DFT results

| compound | symmetry | case | theory | remark | result |
|---|---|---|---|---|---|
| amorphous HfO2 with 6.7 OH per nm² | - | reaction Hf(NMe2)4 → HfC8H24N4(H)* (in which the surface's O-H bond parts, with what it took from the surface in brackets; Hf(NMe2)4 = tetrakis(dimethylamido)hafnium) at a full inhibitor layer of methoxytrimethylsilane (bound by SiMe3(OMe) + H* → SiC3H9* + CH4O; 2.5 per nm²), less one molecule per cell,, 1.19 nm² cell, gas at 10 Pa | transition-state theory on ωB97M-V//r2SCAN+rVV10 | not checked against measurements; from a constrained structure, not a true saddle; one patch of a glass that a learned potential made; the product can fall back, so it assumes a further step that takes 1 s; with estimated vibrations | log10(r_net / s⁻¹) per site at 150 °C, competing reactions neglected -4.8; log10(r_net / s⁻¹) per site at 250 °C, competing reactions neglected -7.8; log10(r_net / s⁻¹) per site at 350 °C, competing reactions neglected -9.9 |
| reaction Ta((CH3)3CN)(N(CH3)2)3(g) + 6 Al(C2H5)3(g) → Al3Ta(s) + 3 Al(N(CH3)2)(C2H5)2(g) + (CH3)3CNH2(g) + 12 C2H4(g) + 5 H2(g) | - | - | optB88-vdW//rev-vdW-DF2 | this method missed its lab check, putting depositions too far uphill | reaction energy from total electronic energies 9.19 eV; free energy of reaction, ΔGr, at 200 °C and a partial pressure of 1 bar for each gas -0.79 eV; free energy of reaction, ΔGr, at 300 °C and a partial pressure of 1 bar for each gas -2.57 eV; free energy of reaction, ΔGr, at 400 °C and a partial pressure of 1 bar for each gas -4.33 eV |
| Sc-site S at the [001] symmetric tilt Σ5 (210) boundary in the L1₂ intermetallic Al3Sc | - | one solute atom per 1.12 nm² | DFT-r2SCAN | not checked against measurements; a lower, rearranged form isn't counted | Rice-Wang ΔW_sep per solute, no solute migration to a better surface site after cleavage (< 0 embrittling) -1.31 eV; change in ideal work of separation per area, solute remaining where cleavage leaves it -0.19 J m-2; segregation energy at the free surface without solute redistribution after cleavage, zero at a substitutional site in bulk Al3Sc (negative = segregates) -2.62 eV |
| Si(100)-(2×1):H,OH with one of each on every dimer and all OH along the same edge of the row | - | F atom (in C4F5; bonded to C; F-C 1.32 Å; one of 4 alike) of reacted hexafluorobutadiene (split into C4F5 (on Si) and F (on Si)), coverage 0.85 per nm² | HSE06 ΔSCF on r2SCAN+rVV10 geometries | its lab check passed, but had no case like this; other products may be lower | fluorine 1s ionisation energy referred to the adsorbate-free surface's vacuum level after calibration against a single measured line 692.98 eV |
| MgO (magnesium oxide) | Fm-3m, cubic | interstitial N | r2SCAN with HSE06 band edges | a lower state may be missing; an unsure finite-size correction; the carriers may be the host's own; a charge may not be stable; the host's gap may be too narrow | (3+/+) charge transition level above the VBM 0.35 eV; (3+/+) charge transition level below the CBM 6.19 eV |
| F on O's site in amorphous In-Ga-Zn oxide (In:Ga:Zn = 1:3:6) | - | at an O site originally bonded to Ga at 1.82 Å, Ga at 1.83 Å, Zn at 1.98 Å | HISS | a learned potential made the glass; not checked against measurements; one site in one model; the ion has left its site, so it's more like an interstitial near a neutral vacancy | (+/-) charge transition level below the CBM 0.09 eV |
| layered hexagonal (held flat) AlN with Zn on 25% of the cation sites and W on 8.33% of the cation sites | - | stress-free, one quasi-random Al32Zn12W4N48 cell | r2SCAN+rVV10 | not checked against measurements; an electronic state is unsure | a lattice parameter 3.346 Å; c 4.299 Å |
| the reaction CO* → C* + O* on Mo(110) precovered with 7.1 CO per nm² | - | 1.12 nm² cell | rev-vdW-DF2 | this method missed its lab check on clean surfaces' barriers; the barrier may be too high, as the path starts above the reactants' lowest state | activation energy from the adsorbed reactant 1.14 eV; ΔETS relative to the clean surface (gas-phase reference for both) 0.66 eV |
| methylated amorphous SiO2 (a model of SiOCH), with 2.8 Si-CH3 and 1.4 OH per nm² | - | hydridodimethylaluminium adsorbed, 1.45 nm² cell | r2SCAN+rVV10 | one patch of a glass that a learned potential made; the slab may have a lower form | minimum interatomic distance between Al of the adsorbed molecule and O of the substrate surface 2.02 Å; total Bader charge of the adsorbed molecule 0.06 e |
| gas-phase release of a singly charged oxygen cation from BOBr⁺ to form BBr | - | - | ωB97M-V//ωB97X-D3(BJ) | not checked against measurements; unsure, as CCSD(T) disagrees | D(0 K) 10.07 eV |
| gaseous Cu(O2CH)2 | - | name: bis(formato)copper | binary-encounter-Bethe (BEB) theory on Hartree-Fock orbitals with an ωB97M-V threshold | not checked against measurements; its ionization threshold is unsure; Hartree-Fock's electronic state may differ from DFT's | peak value of the total electron ionisation cross-section Q_ion 11.1 Å²; electron energy at the peak of the ionisation cross section 104 eV |
| amorphous indium gallium zinc oxide with an atomic ratio of In:Ga:Zn = 1:4:1 | - | In atom (bonded to 5 O at 2.04 to 2.39 Å), defect-free, quenched sample 1 | HSE06 on r2SCAN geometries | such values missed their lab check, which had only other elements; a learned potential made the glass | ¹¹⁵In nuclear quadrupole coupling constant (C_Q) -235 MHz |
| SiC (silicon carbide) | P6_3mc, hexagonal | 1/3[2-1-10](0001) slip, 4H polytype, in the shuffle set | DFT-r2SCAN | not checked against measurements | γ_usf, relaxed parallel as well as perpendicular to the slip plane 4006 mJ/m²; normalized displacement at the GSFE curve maximum, with sideways relaxation also allowed 0.5 |
| nitrogen incorporated in place of oxygen in an amorphous Ga-Zn-O network (Ga-to-Zn ratio of 2 to 1) | - | at an O site originally bonded to Ga at 1.85 Å, Ga at 1.92 Å, Zn at 2.20 Å, Zn at 2.24 Å | DFT-HSE06 | a learned potential made the glass; not checked against measurements, and a related check on crystals missed; a single hole may be bound too weakly; one site in one model; may include the glass's own relaxation | effective U parameter (correlation energy) 0.19 eV |
| BaPd2P2 | P4/mmm, tetragonal | r2SCAN structure | LAK | - | average carrier speed at the Fermi level 9.07 ×10⁵ m/s |
| wurtzite cadmium sulphide | P6_3mc, hexagonal | interstitial C, in the growth that favours it most, with chemical potentials relative to the elements of 0 eV for C | r2SCAN+rVV10 with HSE06 band edges | a lower state may be missing; not checked against measurements | defect formation energy of the +2 charge state for EF at the valence band edge 2.99 eV; defect formation energy of the +1 charge state for EF at the valence band edge 3.61 eV; defect formation energy of the 0 charge state for EF at the valence band edge 5.01 eV; defect formation energy of the -1 charge state for EF at the valence band edge 7.39 eV; defect formation energy of the -2 charge state for EF at the valence band edge 10.32 eV; defect formation energy with EF halfway between the VBM and CBM 4.72 eV |
| acid dissociation [Sb(H3SiO4)(OH)2(H2O)] ⇌ [Sb(H2SiO4)(OH)2(H2O)]⁻ + H⁺ in water | - | ligand, in any protonation state: silicate | PBE0-D3(BJ)/SMD//B3LYP-D4 with 12 explicit outer waters | the same calculation in ωB97M-V/SMD missed its lab check; the method's mean absolute error on like measurements is 2.2 log units | −log₁₀ Ka (T = 25 °C) 5.8 |
| La,Gd-codoped polar orthorhombic (Pca2_1) ZrO2 with La on 3.12% and Gd on 3.12% of the cation sites and compensating vacancies on 1.56% of the O sites | - | stress-free, one quasi-random Zr30LaGdO63 cell, uniform polarization reversal with oxygen crossing the cation planes, through Pbcm | r2SCAN+rVV10 | this method missed its lab check; real films switch at far lower fields | intrinsic switching field from the maximum slope of the energy path, forward 14.0 MV/cm; intrinsic coercive field from the maximum slope of the switching path, backward 14.5 MV/cm |
| the gas-phase dissociative ionization e⁻ + AlBr3(NCMe) → AlBr2(NCMe)⁺ + Br + 2 e⁻ | - | NCMe: acetonitrile | CCSD(T)//ωB97X-D3(BJ) | not checked against measurements | Eth (thermochemical, 0 K) 10.19 eV |
| clean ruthenium (0001) surface | - | reaction Hf(MeCp)2Me(OMe) → Hf(MeCp)2(OMe)* + Me* (Hf(MeCp)2Me(OMe) = methoxo(methyl)bis(methylcyclopentadienyl)hafnium) at a full inhibitor layer of ethanol (bound by EtOH → C2H5O* + ½ H2; 5.7 per nm²), 1.57 nm² cell | optB88-vdW//r2SCAN+rVV10 | not checked against measurements; a product has no bond to the surface, and might desorb; the inhibitors move aside, over an unknown barrier | E(adsorbed products) − E(separated reactants) 0.38 eV |
| pristine W(110) compared with an amorphous Si3N4 surface carrying 4.3 NH2 and 4.3 NH groups per nm² | - | initial uptake of SiH3(NSi2H6) after the inhibitor (dimethylamino)trimethylsilane (100 Pa; a layer with a one-molecule gap in each cell wherever it stays), precursor at 10 Pa | transition-state theory on optB88-vdW//r2SCAN+rVV10 (no better than guessing on published processes) | r2SCAN+rVV10 missed its lab check on sticking probabilities; first steps on ideal surfaces, not a film's selectivity; one patch of a glass that a learned potential made; the slab has a lower form; this approach missed its lab check on selectivity; uptake on Si3N4 may be too low; uptake on W(110) may be too high | log10 of the uptake rate ratio of W(110) to Si3N4 at 150 °C 8.4; log10 of the uptake rate ratio of W(110) to Si3N4 at 250 °C 7.8; log10 of the uptake rate ratio of W(110) to Si3N4 at 350 °C 7.4 |
| LaCoSi3 | I4mm, tetragonal | r2SCAN structure | r2SCAN+SOC + Boltzmann transport with a constant mean free path | the same calculation in r2SCAN missed its lab check | normal Hall coefficient at 295 K (low field along a, negative for n-type conduction) 0.873 ×10⁻¹⁰ m³/C; ordinary Hall resistivity per unit field ρH/B at 295 K for weak B along c (negative for electron-like conduction) 0.522 ×10⁻¹⁰ m³/C; direction-averaged initial slope dρ_H/dB of the ordinary Hall resistivity at 295 K (negative if electron-like) 0.756 ×10⁻¹⁰ m³/C |
| Pca2_1 Hf0.5Zr0.5O2(111) ferroelectric capacitor with Pt(111) electrodes under short-circuit boundary conditions | - | 6 cation planes thick, ordered alloy, fcc Pt strained to fit the film, abrupt single-domain model, polarization counted from cubic fluorite | RPBE on r2SCAN+rVV10 geometries | the same calculation in r2SCAN+rVV10 missed its lab check; an electrode reconstructed; includes any change in the interface's bonding | electron barrier with polarization pointing away from the electrode minus that with it pointing toward the electrode -0.01 eV |
| amorphous indium gallium zinc oxide with an atomic ratio of In:Ga:Zn = 1:1:2 | - | O atom (bonded to 1 In and 2 Zn; 2.93 Å from the defect) at an O vacancy (charge +2; the missing O was bonded to 2 In and 2 Zn; nearest metals Zn at 2.1 Å, In at 2.1 Å, In at 2.5 Å, Zn at 2.7 Å and Zn at 3.3 Å) | DFT-r2SCAN | not checked against measurements; a learned potential made the glass; without the cell's charged background, about 0.2 eV higher per unit of positive charge; with the core hole its sign may differ | O 1s binding energy shift in the initial-state approximation, relative to the O mean in the pristine film -0.01 eV; initial-state ΔBE(O 1s) vs. the same atom without the defect 0.20 eV |